r2SCAN meta-GGA run on InAlP2 [P-4m2, no. 115] finished: ε_elec from r2SCAN = 8.34
r2SCAN+rVV10 run on Sb4(BO4)(PO4)3(11-1) surface [Cm, no. 8] finished: specific surface energy = 0.28 J m⁻²
G₀W₀@r2SCAN, before the exciton run on SbB3O6 [C2] finished: computed E_g (G0W0, no excitonic correction) = 6.55 eV
r2SCAN meta-GGA run on CeNiPb [Pnma, no. 62] finished: calculated density = 9.90 g/cm3, decomposition energy ΔE_d (compound minus competing phases) = 56 meV/atom, cohesive energy per atom = 4.27 eV per atom, DOS(E_F) = 0.97 per eV per atom
G₀W₀@r2SCAN run on Mg4Te3Se [P-4m2] finished: computed G0W0 band gap = 3.95 eV
r2SCAN meta-GGA run on tetragonal Fe2B [I4/mcm] finished: elongation of the equilibrium morphology = 1, flatness of the equilibrium crystal shape = 1.07, ⟨γ⟩_Wulff = 2.654 J m⁻², formation energy ΔE_f for a 5 nm crystallite = -0.054 eV per atom, sphericity of the equilibrium crystal shape = 0.96
HSE06 hybrid DFT run on BaSm2Se4 [Pnma, no. 62] (remark: 4f levels left out) finished: computed band-gap energy = 2.07 eV
r2SCAN meta-GGA run on defect chalcopyrite manganese thiogallate(100) surface finished: specific surface energy = 0.64 J m⁻²